First-principles data

- intermetallic MoCu₄ (R3̄m), using the MoPd₄ cell parameters: EAM (force field) (remark: without LO-TO splitting) top zone-centre optical mode 161 cm-1